Computed values

Li2AgPS4 (I-42m) by PBEsol -> lowest optical phonon at the zone centre (negative if imaginary) 50.03 cm⁻¹
barium zirconium selenide Ba6ZrSe8 (Fm-3m) by r2SCAN -> density 4.631 g/cm³, mean distance to the nearest neighbour 3.030 Å, lattice constant a 13.04 Å, mean distance from the Ba site to its 6 nearest neighbours 3.286 Å